Simulation summary

| Compound | Space group | System | Functional | Remark | Result |
|---|---|---|---|---|---|
| orthorhombic TiAg$_2$Li$_2$S$_4$ | C222 | - | r2SCAN+rVV10 | doubtful: it includes the strain energy of another functional's geometry | enthalpy of formation -0.93 eV atom⁻¹ |
| La2NiZn | Fm-3m | on the lattice of Y2NiZn | optB88-vdW | - | DOS within ~0.2 eV of E$_F$ 0.927 states/eV per atom; mean Fermi speed 3.958 10⁵ m/s; maximum site-projected spin moment 0.000 Bohr magnetons |